Compound & Functional & Energy relative to the NiAs type structure [meV/atom] \\
\hline
B1-MoN & PET-OMAD-S (machine-learned potential) & 394.3 \\